DFT results

Calculations on an O atom (bonded to 1 In and 2 Ga; 2.64 Å from the defect) at an O vacancy holding two H (charge +2; as one H on metal and a hydroxyl; the missing O was bonded to 2 In, 1 Ga and 1 Zn; nearest metals Ga at 1.9 Å, In at 2.2 Å, In at 2.6 Å, Zn at 2.6 Å and Zn at 3.5 Å) in InGaZnO4 (amorphous, low density, 4.75 g/cm³) with LAK on r2SCAN geometries (remark: such values missed their lab check; a learned potential made the glass) yield a ¹⁷O QCC (C_Q) of -4.50 MHz.